Computed values

1. α-TiPt, under uniaxial strain of +4.5% in the [001] direction: GGA-PBEsol (remark: without LO-TO splitting) highest phonon wavenumber at q = 0 (without LO–TO splitting) 260 cm^-1
2. zinc titanium oxide ZnTiO3 (space group P-1): optB88-vdW atomic volume 14 Å³ per atom
3. KBeP (space group P-6m2): r²SCAN (remark: doubtful) harmonic mean of the directional hole effective masses 0.445 mₑ
4. strontium calcium silver arsenide SrCaAgAs (space group F-43m): HLE17 (remark: doubtful: the gap is so narrow that the bands may be inverted) harmonic mean of the directional hole effective masses 0.140 mₑ